Calculated properties

When orthorhombic AcMg2Pt (#63) is calculated with r2SCAN meta-GGA, the unscreened free-carrier plasma energy ħω_p is 3.42 eV, the lowest principal unscreened plasma frequency is 2.35 eV, the lowest plasmon energy ħω_pl is 10.06 eV, the negative of the ratio of the real to the imaginary part of the permittivity at 633 nm is 0.15, the αs (opaque sample) is 39 % and the visible transmittance T_vis at a film thickness of 10 nm is 23 %.

When Rh5IrPt2 (I4/mmm) is calculated with r2SCAN meta-GGA, the unscreened free-carrier plasma energy ħω_p is 7.43 eV, the lowest principal unscreened plasma frequency is 6.70 eV, the negative of the ratio of the real to the imaginary part of the permittivity at 633 nm is 1.1, the αs (opaque sample) is 17 %, the visible transmittance T_vis at a film thickness of 10 nm is 11 % and the hyperbolic window width is 0.00 eV.

We ran r2SCAN meta-GGA on IrCu2Zn (I-4m2) and found that its unscreened free-carrier plasma energy ħω_p is 5.50 eV, its lowest principal unscreened plasma frequency is 5.39 eV, its lowest plasmon energy ħω_pl is 15.99 eV, its negative of the ratio of the real to the imaginary part of the permittivity at 633 nm is 0.25, its αs (opaque sample) is 38 % and its visible transmittance T_vis at a film thickness of 10 nm is 24 %.

When cubic BaRhSn (#198) is calculated with r2SCAN meta-GGA, the unscreened free-carrier plasma energy ħω_p is 2.95 eV, the lowest plasmon energy ħω_pl is 10.64 eV, the negative of the ratio of the real to the imaginary part of the permittivity at 633 nm is 0.02, the αs (opaque sample) is 51 %, the visible transmittance T_vis at a film thickness of 10 nm is 32 % and the ⟨ε2^inter⟩ (800–2500 nm) is 14.